DFT results

interface between Mo(110) and TiSi-ended Ti$_{5}$Si$_{3}$(10$\bar{1}$1) / r²SCAN+rVV10 / work of separation: 3.96 J/m² / work of adhesion (at most twice the metal's surface energy): 3.96 J/m² / contact angle: 80 degrees / spacing: 1.76 Å